{"formula": "monoclinic ZnAgGaTe3", "sg": "Cm", "xc": "GGA-PBEsol", "bulk modulus [GPa]": 49}
{"formula": "LiRh2NiC", "sg": "P4/mmm", "xc": "HSE", "bulk modulus [GPa]": 199}
{"formula": "tetragonal Cu4AgAl5", "sg": "P4/mmm", "xc": "PET-OMat-S (machine-learned potential)", "bulk modulus [GPa]": 106}
{"formula": "tetragonal In4NPAs2", "sg": "I-4", "xc": "PET-OMAD-S+D3(BJ) (machine-learned potential)", "bulk modulus [GPa]": 75}
{"formula": "orthorhombic La2SnSi3Sb2", "sg": "Fmmm", "xc": "PET-OMat-S (machine-learned potential)", "bulk modulus [GPa]": 62}
{"formula": "cubic NiGaP", "sg": "F-43m", "xc": "DFT-LDA", "bulk modulus [GPa]": 153}
{"formula": "tetragonal Nb2NiRh3Al6", "sg": "I4mm", "xc": "GGA-PBEsol", "bulk modulus [GPa]": 181}
{"formula": "Au2HgSnS3Te", "sg": "Cm", "xc": "PET-MAD-S 1.6 (machine-learned potential)", "bulk modulus [GPa]": 25}
{"formula": "tetragonal Mo3In", "sg": "P4/mmm", "xc": "HSE", "bulk modulus [GPa]": 176}
{"formula": "Zn6SnO8", "sg": "Fm-3m", "xc": "GGA-PBEsol", "bulk modulus [GPa]": 153}
{"formula": "orthorhombic In2GaAlSb4", "sg": "Pmm2", "xc": "GGA-PBEsol", "bulk modulus [GPa]": 46}
{"formula": "CaZr2Pt2", "sg": "I4/mmm", "xc": "HSE", "bulk modulus [GPa]": 115}
{"formula": "BaSrSe2O8", "sg": "R-3", "xc": "HSE", "bulk modulus [GPa]": 40}
{"formula": "Hf2Nb2CN3", "sg": "P4mm", "xc": "PET-OMAD-S (machine-learned potential)", "bulk modulus [GPa]": 256}
{"formula": "monoclinic InSeO3F", "sg": "P2_1/m", "xc": "SevenNet-l3i5 (machine-learned potential)", "remark": "doubtful: the cell is unstable against strain in DFT", "bulk modulus [GPa]": 70}
{"formula": "orthorhombic Ir5Pt", "sg": "Cmmm", "xc": "GGA-PBEsol", "bulk modulus [GPa]": 368}
{"formula": "tetragonal lanthanum orthoantimonate (LaSbO4)", "sg": "I4_1/a", "xc": "HSE", "bulk modulus [GPa]": 121}
{"formula": "trigonal HfNb2C3", "sg": "P-3m1", "xc": "GGA-PBEsol", "bulk modulus [GPa]": 296}
{"formula": "tetragonal ordered FeSn0.5Ge0.5", "sg": "P4/mmm", "xc": "PET-OMat-S (machine-learned potential)", "bulk modulus [GPa]": 142}
{"formula": "rhombohedral PtAl4", "sg": "R-3m", "xc": "EAM (force field)", "remark": "doubtful: it relaxed to a cell whose proportions differ from the given one's by over 8%", "bulk modulus [GPa]": 101}
{"formula": "PdO2", "sg": "P-3m1", "xc": "rVV10", "remark": "doubtful: it relaxed to a cell whose proportions differ from the given one's by over 8%", "bulk modulus [GPa]": 79}
{"formula": "La4Zn4AsP3", "sg": "Imm2", "xc": "GGA-PBEsol", "bulk modulus [GPa]": 88}
{"formula": "NiGe2", "sg": "Fm-3m", "xc": "DFT-LDA", "bulk modulus [GPa]": 127}
{"formula": "tetragonal ordered Ba0.5Sr0.5Mg", "sg": "P4/mmm", "xc": "GGA-PBEsol", "bulk modulus [GPa]": 19}